Task: estimate the DD-PBE0 on HSE06 geometries result for Fe on Ga's site next to Sc on Ga's site in wurtzite GaN (P63mc) (charge +1, spin 2, about C1 symmetry, nucleus: Ga with 4 N at 1.93 to 2.01 Å, 3.15 Å from the atom with the most spin) (remark: the isotropic part lacks core polarization).
Answer: isotropic hyperfine parameter a(⁶⁹Ga) 19.0 MHz and Ga-69 dipolar hyperfine constant A_dip (A∥ = A_iso + 2A_dip) -0.06 MHz

Q: What does r²SCAN on HSE06 geometries give for Re_Ga in monoclinic gallium oxide (charge +2, spin 1, on the Ga site with 6 O at a mean 2.00 Å, about C1 symmetry, nucleus: Ga with 6 O at 1.90 to 2.18 Å, 3.14 Å from the atom with the most spin) (remark: the isotropic part lacks core polarization; in a test radical the isotropic part was over 25% off the all-electron value)?
A: The isotropic hyperfine parameter a(⁶⁹Ga) is 77.3 MHz and the Ga-69 dipolar hyperfine constant A_dip (A∥ = A_iso + 2A_dip) is 2.03 MHz.

Q: What does r²SCAN on HSE06 geometries give for Zn on Ga's site next to a vacancy of As in zinc-blende GaAs (F-43m) (charge +1, spin 1/2, about Cs symmetry, nucleus: Ga with 4 As at 2.45 to 2.47 Å, 4.04 Å from the atom with the most spin) (remark: this charge is never the stable one; the isotropic part lacks core polarization; in a test radical the isotropic part was over 25% off the all-electron value)?
A: The isotropic hyperfine parameter a(⁶⁹Ga) is 60.2 MHz and the Ga-69 dipolar hyperfine constant A_dip (A∥ = A_iso + 2A_dip) is 4.91 MHz.

Q: What does DD-PBE0 on HSE06 geometries give for Cd on Ga's site next to Zn on Ga's site in zinc-blende GaP (F-43m) (charge -1, spin 1/2, about Cs symmetry, nucleus: Ga with 4 P at 2.31 to 2.37 Å, 2.31 Å from the atom with the most spin, mean of 2 alike) (remark: the isotropic part lacks core polarization)?
A: The isotropic hyperfine parameter a(⁶⁹Ga) is -35.4 MHz and the Ga-69 dipolar hyperfine constant A_dip (A∥ = A_iso + 2A_dip) is -0.91 MHz.